| crystal | space group | case | theory | remark | result |
|---|---|---|---|---|---|
| B-Nb2O5 | C2/c, No. 15 | - | rev-vdW-DF2 | not checked against measurements; has imaginary modes | Gibbs formation energy at 200 °C under 1 bar O2, from solid Nb, harmonic phonons -2.468 eV atom⁻¹; Gibbs formation energy at 300 °C under 1 bar O2, from solid Nb, harmonic phonons -2.403 eV atom⁻¹; Gibbs formation energy at 400 °C under 1 bar O2, from solid Nb, harmonic phonons -2.338 eV atom⁻¹ |
| oxidative addition Fe(CO)4(g) + H2(g) → FeH2(CO)4(g) | - | - | ωB97X-D3(BJ) | - | hydrogen–hydrogen distance for the ruptured bond in the reaction product 2.02 Å; Mayer bond order between the formerly bonded H atoms in the product 0.02; distance between the newly bonded Fe and H atoms in the product 1.51 Å; Mayer bond index for the Fe-H bond formed in the product 0.72; q(Fe) (Hirshfeld, product) -0.08 e |
| bare Cu(111) | - | reaction CF3C2H4SH → C3H4F3S* + H* (by S-H scission), 0.88 nm² cell | optB88-vdW//r2SCAN+rVV10 | not checked against measurements | annealed-surface reaction energy, separated reactants to adsorbed products -1.33 eV |
| aqueous oxidation of the Ge-Ge bond of GeH3-GeH3 (a cluster model of germanium) by HO2⁻ | - | microsolvated by 3 additional waters, 1 mol/L etchant, concerted oxidation | r2SCAN-D4/SMD//B3LYP-D4 | this method missed its lab check; ωB97M-V's barriers for Ge and SiGe are far above those from measured etch rates | free energy of activation ΔG_act (25 °C, max. rise from reactants or any prior minimum) 80.9 kJ mol⁻¹; log10 of the reaction rate per bond in 1/s from the Eyring equation at 25 °C with 1 M etchant -1.4 |
| H2S on the fully Ge–H terminated Ge(110) surface | - | adsorbed without dissociation, 0.74/nm² | r2SCAN+rVV10 | - | shortest nonbonded distance from S of the adsorbed species to H of the substrate surface 2.96 Å; largest Δr(S–H) upon adsorption 0.001 Å |
| gaseous LuF2 | - | name: lutetium difluoride | ωB97M-V without VV10//ωB97X-D3(BJ) | not checked against measurements | mean static electronic polarisability 11.2 Å^3 |
| an N vacancy in a stack of amorphous HfO2 between TaN(001) electrodes | - | 4.5 Å inside the electrode from interface 1, at a site bonded to 6 Ta, 8.0×10¹³ per cm² | r2SCAN | one site in one model; only its sign was checked against measurements | electron barrier shift (positive for an increase in effective work function) 0.00 eV |
| clean (0001) facet of Ru | - | reaction Hf(NMe2)4 → Hf(NMe2)3* + NMe2* (Hf(NMe2)4 = tetrakis(dimethylamido)hafnium) at a full inhibitor layer of trimethoxy(propyl)silane (bound by Si(nPr)(OMe)3 → SiC6H15O3* + ½ H2; 1.9 per nm²), lateral cell area 1.57 nm², under 10 Pa of gas | transition-state theory on optB88-vdW//r2SCAN+rVV10 | not checked against measurements; from a constrained structure, not a true saddle; the final products' energy is unknown; with estimated vibrations | lg(r_net / s⁻¹) per site, competing pathways excluded, T = 150 °C -27.7; lg(r_net / s⁻¹) per site, competing pathways excluded, T = 250 °C -23.7; lg(r_net / s⁻¹) per site, competing pathways excluded, T = 350 °C -20.9 |
| aqueous conversion of [Ca(OH)2(H2O)6] (distorted dodecahedral, singlet) to [Ca(OH)2(H2O)4] (octahedral, singlet) | - | balanced with H2O(l) | LC-ωPBE-D3(BJ)/SMD//B3LYP-D4 with no outer waters | not checked against measurements | standard Gibbs free energy change at 25 °C -1.3 kJ mol⁻¹ |
| *CCN → *C2 + *N over Ir(211) | - | - | harmonic transition-state theory on optB88-vdW//rev-vdW-DF2 | the same calculation in rev-vdW-DF2 missed its lab check on barriers | log10 k_fwd (s⁻¹) at 200 °C -3.7; log10 k_fwd (s⁻¹) at 300 °C -0.8; log10 k_fwd (s⁻¹) at 400 °C 1.2; log₁₀(k_−1/s⁻¹), reverse step, per site with θ = 1 for each reacting adsorbate, T = 300 °C -6.8 |
| gas-phase reaction B(NMe2)2(OiPr) → B(NMe2)(OiPr) + NMe2 | - | - | a collision-limit estimate on CCSD(T)//PBE0-D3(BJ) | not checked against measurements | common logarithm of an upper bound on the high-pressure-limit rate constant in s⁻¹ at 200 °C -29.0; common logarithm of an upper bound on the high-pressure-limit rate constant in s⁻¹ at 300 °C -20.3; common logarithm of an upper bound on the high-pressure-limit rate constant in s⁻¹ at 400 °C -14.2 |
| the gas-phase reaction Hf(OiPr)4 + H2O → Hf(OH)(OiPr)3 + iPrOH | - | - | transition-state theory on ωB97M-V//PBE0-D3(BJ) | not checked against measurements; the saddle lies below the separated products; the reactants first form a complex; the barrier from the reactants' complex may be much higher | base-10 logarithm of the per-molecule reaction rate in s⁻¹ at 200 °C and p(co-reactant) = 100 Pa 1.8; base-10 logarithm of the per-molecule reaction rate in s⁻¹ at 300 °C and p(co-reactant) = 100 Pa 1.5; base-10 logarithm of the per-molecule reaction rate in s⁻¹ at 400 °C and p(co-reactant) = 100 Pa 1.4 |